compound; space group; method; ⁷Li QCC [MHz]
LiCoO2 (lithium cobalt oxide); R-3m, #166; r2SCAN+U; 0.846